First-principles data

When Si replacing P (SiP) (site 2 of 2) in ordered CdSnP1.5Sb0.5 [C2, #5] (1 in 12) is calculated with BEEF-vdW, the substitution energy E_sub is 1.27 eV.

We ran BEEF-vdW on the ordered Si0.5Ge0.5(100) surface [Fmmm, #69] (13.7 Å film, hydrogen-capped) and found that its IP is 4.75 eV.

When a (10-10) film of VNi3 (about 8 Å thick, with Co for the outermost Ni) is calculated with DFT (PBEsol) (remark: doubtful), the net magnetization is 0.12 Bohr magnetons per atom.

When Y2Fe2CSi2 [C2/m, #12] is calculated with DFT-LDA, the electronic DOS in a window of about ±0.4 eV centered on the Fermi energy is 0.487 states/eV per atom.

When the CoAg3Cu2(11-20) surface [P3m1, #156] (6.8 Å film) is calculated with r2SCAN meta-GGA, the work function Φ is 4.22 eV.

We ran HSEsol on the L12 TiRh3(111) surface (8.8 Å film) (remark: doubtful: it includes the strain energy of another functional's geometry) and found that its γ_surf is 2.56 J/m2.

We ran rev-vdW-DF2 on the Ta2CN(110) surface [Cmc2_1, #36] (12.4 Å film) and found that its electronic DOS in a window of about ±0.2 eV centered on the Fermi energy is 0.469 states/eV per atom.

When Cu substituting for Ca in Sr4CaO5 [I4/m] (1 in 4) is calculated with DFT (PBEsol), the substitution energy E_sub is 6.12 eV.

When bulk ZnS0.5Te0.5 (alloy) is measured, the band gap is 2.36 eV. When the ordered ZnS0.5Te0.5(11-20) surface [R3m, #160] (6.1 Å film) is calculated with r2SCAN meta-GGA, the calculated band gap is 2.21 eV.

When the HfZr2CN2(110) surface [I4/mmm, #139] (6.9 Å film) is calculated with MS-B86bl, the electronic DOS in a window of about ±0.2 eV centered on the Fermi energy is 0.215 states/eV per atom.

When the IrIn2BiO8(010) surface [Cmmm, #65] (10.4 Å film) is calculated with r2SCAN+rVV10 (remark: not the ground state), the maximum site-projected spin moment is 0.905 μB.

We ran r2SCAN meta-GGA on B substituting for C (next to 4 Hf and 2 Zr) in Hf2Zr3C5 [C2/m] (1 in 15) and found that its electronic DOS in a window of about ±0.4 eV centered on the Fermi energy is 0.164 states/eV per atom.

We ran r2SCAN meta-GGA on Ba3SrAu8Al4Sn4 [I4mm] (remark: doubtful: the k-mesh, or the interpolation on it, may be too coarse) and found that its a is 6.607 angstrom and its c-axis length is 22.07 angstrom.

When In replacing Au (InAu) (site 4 of 5) in Sr4Au5Ge3 [Cm, #8] (1 in 15) is calculated with r2SCAN+D3(BJ), the electronic DOS in a window of about ±0.4 eV centered on the Fermi energy is 0.320 states/eV per atom.

We ran HSE06+D3(BJ) on a sheet of scandium monochloride (ScCl) [R-3m, #166] (2 layers) and found that its work function Φ is 4.32 eV.

We ran DFT (PBEsol) on Ce2U2B3C5 [Pmm2, #25] and found that its enthalpy of formation is -0.34 eV atom⁻¹.

We ran HSE12s on neutral O in an interstitial position (O_i) in RbAgPtF6 [P312, #149] (27-atom cell) and found that its calculated maximum bandgap in the neighbourhood of the Fermi energy is 4.172 eV and its calculated occupied-unoccupied gap is 4.172 eV.

We ran rVV10 on Sb replacing Te (SbTe) (next to 1 Hg and 3 Zn) in ordered Hg0.5Zn0.5S0.5Te0.5 [P2, #3] (1 in 6) and found that its substitution energy E_sub is 1.12 eV.

When ordered InP0.4Sb0.6 [Imm2, #44] is calculated with PET-OMat-S (machine-learned potential), the enthalpy of formation is -0.13 eV atom⁻¹.

We ran PET-OMAD-S (machine-learned potential) on the (110) surface of Ti4AuIn3 [P4/mmm] (4.2 Å film) and found that its γ_surf is 1.41 J/m2.

When a neutral vacant La site (VLa) (14-fold site) in La9In3C2 [P-3m1, #164] (28-atom cell) is calculated with r2SCAN+SOC, the electronic DOS in a window of about ±0.4 eV centered on the Fermi energy is 0.761 states/eV per atom.

When Bi replacing S (BiS) (next to 4 Ag and 2 Y) in CaYAgS3 [C2/m, #12] (1 in 18) is calculated with mBEEF, the calculated maximum bandgap in the neighbourhood of the Fermi energy is 0.404 eV and the calculated occupied-unoccupied gap is 0.000 eV.

We ran DFT (PBEsol) on the NiV2S4(001) surface [C2/m, #12] (15.6 Å film) and found that its electronic DOS in a window of about ±0.2 eV centered on the Fermi energy is 0.757 states/eV per atom.

When a sheet of ordered Hf0.8Zr0.2Se2 [C2/m, #12] (1 layer) is calculated with DFT-LDA, the electron affinity (EA) is 5.28 eV.

We ran HSE06 hybrid DFT on Ir replacing Pt (IrPt) in A15 Mo3Pt (25% Ir) (remark: doubtful) and found that its electronic DOS in a window of about ±0.4 eV centered on the Fermi energy is 0.864 states/eV per atom.

When Hf substituting for W in Zr2W2C3 [R-3m] (1 in 8) is calculated with HSE06 hybrid DFT, the electronic DOS in a window of about ±0.4 eV centered on the Fermi energy is 0.251 states/eV per atom.

We ran r2SCAN meta-GGA on Rb3FeO3 [C2/m, #12] and found that its maximum site-projected spin moment is 3.673 μB.

We ran r2SCAN+SOC on a neutral vacant Sn site (VSn) in RuZnSn4 [I4/mcm, #140] (24-atom cell) and found that its electronic DOS in a window of about ±0.4 eV centered on the Fermi energy is 0.279 states/eV per atom.

When a neutral N self-interstitial (N_i) in Z-phase NbCrN (24-atom cell, from the pure elements) is calculated with MACE-MPA-0 (machine-learned potential), the E_form is -0.55 eV.

When the (100) surface of SrYSe2F [P4/nmm] (8.1 Å film) is calculated with PET-OMat-S (machine-learned potential), the γ_surf is 0.56 J/m2.

When a neutral vacant Sb site (VSb) (site 3 of 3) in ordered Ga0.25Al0.75As0.25Sb0.75 [P3m1, #156] (32-atom cell, from the pure elements) is calculated with DFT (PBEsol), the E_form is 3.01 eV.

We ran PBEsol+D3(BJ) on InAl2P2Sb [Imm2, #44] (remark: doubtful: it includes the strain energy of another functional's geometry) and found that its enthalpy of formation is -0.20 eV atom⁻¹.